Computed values

Crystal  Theory  Remark  log10 of the forward rate coefficient in s⁻¹ at 200 °C  log10 of the forward rate coefficient in s⁻¹ at 300 °C  log10 of the forward rate coefficient in s⁻¹ at 400 °C  log10 of the site-normalized backward rate constant in s⁻¹ at unit coverages, 300 °C
dissociation of adsorbed cyclo[C(CC)CHCH(O)CHCHCH] into cyclo[C(CC)CCH(O)CHCHCH]* and H* on Mo(111)  harmonic transition-state theory on optB88-vdW//rev-vdW-DF2  the same calculation in rev-vdW-DF2 missed its lab check on barriers  6.5  7.6  8.4  3.9
CHCCHCHC* → CCHCHC* + CH* on Ru(10-11)  harmonic transition-state theory on optB88-vdW//rev-vdW-DF2  the same calculation in rev-vdW-DF2 missed its lab check on barriers  6.3  7.5  8.3  -1.0